Computed values

r2SCAN run on AuIr2Zn3 (Cmmm) finished: total DOS at the Fermi energy calculated with SOC = 0.19 per eV per atom